Computed values

| crystal | symmetry | theory | result |
|---|---|---|---|
| monoclinic Rb₂Tl₂Se₃ | C2/m | r2SCAN+rVV10 shifted to the HSE06 gap | long-wavelength index of refraction 3.18; high-frequency dielectric constant ε∞ 10.1; long-wavelength refractive-index anisotropy 2.116; refractive-index anisotropy at 589 nm 2.891; direct-transition absorption onset at α = 1 × 10⁴ cm⁻¹ 1.01 eV; theoretical absorption onset energy minus bandgap 0.33 eV |
| hexagonal Ca₃In₅Br₁₂ | P-62m | r2SCAN+rVV10 | electronic density of states at the Fermi level N(EF) 0.19 per eV per atom |